Simulation summary

compound  space group  system  method  remark  result
Ca2BiSb2  Immm  biaxial ε∥ = -2.4%, (100) plane  PET-MAD-S 1.6 (machine-learned potential)  -  lowest optical phonon at the zone centre (negative if imaginary) 56.92 cm⁻¹
TaWSi2As2  P4mm  -  PET-OMAD-S (machine-learned potential)  -  formation energy -0.4 eV per atom
IrNiCu  I4mm  -  r²SCAN  -  formation energy 0.1 eV per atom
Ag4LaY  F-43m  -  GGA-PBEsol  without LO-TO splitting  highest zone-center phonon 199 cm⁻¹
ordered Ga0.25Al0.75As0.25Sb0.75  P3m1  ε_[0001] = -1.2%, uniaxial  PBEsol+D3(BJ)  -  energy relative to the unstrained cell 1.336 meV/atom; uniaxial stress, positive in tension -1.343 GPa
dolomite (CaMgC2O6)  -  ε_[0001] = +0.5%, uniaxial  PET-OMAD-S (machine-learned potential)  -  energy relative to the unstrained cell 0.072 meV/atom; uniaxial stress, positive in tension 0.416 GPa
Ba2MnTeO6  Fm-3m  biaxial ε∥ = -0.75%, (001) plane  HSE  not the ground state  lowest optical phonon at the zone centre (negative if imaginary) 93.22 cm⁻¹
ordered Cd0.125Zn0.875S0.625Se0.375  P3m1  -  GGA-PBEsol  -  lowest optical phonon at the zone centre (negative if imaginary) 26.36 cm⁻¹
LiTlZrF6  P312  biaxial ε∥ = +1.5%, (0001) plane  AM05  -  energy relative to the unstrained cell 1.303 meV/atom; mean in-plane stress, positive in tension 0.734 GPa
HfZrCdAg  P4mm  -  PET-MAD-S 1.6 (machine-learned potential)  doubtful: it relaxed to a cell whose proportions differ from the given one's by over 8%  lowest optical phonon at the zone centre (negative if imaginary) 82.54 cm⁻¹
Ni2VPO7  Cm  -  HSE  -  volume 11 Å³ per atom
LuTaSe4  C2/c  -  PET-OMat-S (machine-learned potential)  -  shear modulus (Hill average) 25.66 GPa; Young's modulus (Hill average) 67.23 GPa; highest zone-centre vibration of the computed cell 255.6 cm⁻¹; Poisson's ratio (Hill average) 0.310; longitudinal speed of sound in a polycrystal 3.506 km/s; transverse speed of sound in a polycrystal 1.839 km/s
Ta4Ni5Ir3  C2/m  -  r²SCAN  -  density 15.94 g/cm³; mean distance to the nearest neighbour 2.634 Å; lattice constant a 7.667 Å; lattice constant b 7.539 Å; lattice constant c 6.056 Å; β of the conventional cell 108.5 °
BaCuAlSi2  I-4m2  -  r2SCAN+SOC  -  density of states within about 0.2 eV of the Fermi level 0.207 states/eV per atom
NaAgTl2S2Se2  C2  -  HSE  -  formation energy -0.4 eV per atom
BaVSbO6  P312  -  evGW0@PBEsol  -  calculated band gap 3.9 eV
ordered Mg0.2Hg0.2Zn0.6Se  R3m  -  r²SCAN  without LO-TO splitting  highest zone-center phonon 319 cm⁻¹
LaScAl2  Fm-3m  -  HSE  -  calculated band gap 0.0 eV
CsAuTe3  C2/c  -  GGA-PBEsol  doubtful: the gap is so narrow that the bands may be inverted  electron effective mass 0.14 electron masses
Ga3N2As  P3m1  biaxial ε∥ = +2%, (10-10) plane  HSE  -  volume 15 Å³ per atom
ordered SrLaAgSe0.5S2.5  Cm  -  r2SCAN+D4  doubtful: it includes the strain energy of another functional's geometry  formation energy -1.9 eV per atom
Fe4Co2Al3Si3  Imm2  -  LDA  doubtful: it includes the strain energy of another functional's geometry  formation energy -0.6 eV per atom
Hf3VC2N2  P4mm  -  BEEF-vdW  doubtful: the cell isn't fully relaxed  calculated band gap 0.0 eV
ZrNbCr4  F-43m  -  LDA  -  formation energy 0.0 eV per atom